Computed values

formula & symmetry & case & theory & cleavage energy [J/m²] \\
\hline
CaBi2S4 & R-3m & sheet, 1 layer & rVV10 & 0.36 \\
Fe$_{3}$GeTe$_{2}$ & P6$_{3}$/mmc, No. 194 & 2D sheet, 1 monolayer & r2SCAN+D3(BJ) & 0.46 \\
Sb2S3 & P21/m & sheet, 3 layers & SevenNet-l3i5+D3(BJ) (machine-learned potential) & 0.49 \\
4H-AgI & P63mc & sheet, 3 layers & rVV10 & 0.31 \\
Y2CI2 & P-3m1 & sheet, 1 layer & SevenNet-l3i5+D3(BJ) (machine-learned potential) & 0.32 \\
AlB$_{3}$N$_{2}$P$_{2}$ & Cm, No. 8 & 2D sheet, 1 monolayer & r2SCAN+D3(BJ) & 0.38 \\
NbMoSe$_{3}$Te & Pmn2$_{1}$, No. 31 & 2D sheet, 2-layer stack & r2SCAN+D3(BJ) & 0.50 \\
ScSbSe$_{3}$ & R3m, No. 160 & 2D sheet, 1 monolayer & PET-OMAD-S+D3(BJ) (machine-learned potential) & 0.72 \\